First-principles data

SrCeMnCrO6 (P2_1) was studied in r2SCAN+U, where its energy of formation equals -2.87 eV/atom.

Within DFT (r2SCAN), Zr3CoZn (P4mm) (no spin) is found to have a density of 7.20 g/cm³, a cohesive energy of 4.83 eV/atom and a states at Fermi level of 0.686 per eV per atom.

Within r2SCAN+rVV10, NbCuSiSb (Cmcm) is found to have an energy of formation of 0.01 eV/atom.

Within DFT (r2SCAN), a Ba2Mn2O5(11-2) slab (C2) (remark: may be polar) is found to have a surface energy of 0.93 J/m2.

Ca2Fe3RuSi4 (P1) was studied in DFT (r2SCAN), where its net moment equals 0.00 μB/atom.

Pt3CTe (Pm) was studied in r2SCAN+rVV10, where its net moment equals 0.00 μB/atom.

Within DFT (r2SCAN), BaSnSb2S6 (P-1) is found to have a net moment of 0.00 μB/atom.

ZrTiWS7 (P-1) was studied in r2SCAN+rVV10, where its density equals 4.51 g/cm³, its energy above competing phases equals 87 meV/atom, its cohesive energy equals 5.30 eV/atom and its states at Fermi level equals 0.13 per eV per atom.

NaTlRhMo2O3(PO4)3 (P2_1/m) was studied in r2SCANh, where its calculated band gap equals 0.91 eV.

Within r2SCAN+rVV10, RhInSb2 (P2_1/c) is found to have a volume of 23.2 Å³/atom.

Within r2SCAN+U+rVV10, jacobsite (MnFe2O4) is found to have a net moment of 0.71 μB/atom. Experiment gives MnFe2O4 (Fd-3m) a saturation moment per atom of 0.657 μB (spinel, 0 K).

Cu3SnO5 (C2/c) was studied in r2SCAN+U, where its density equals 6.11 g/cm³ and its energy above competing phases equals 129 meV/atom.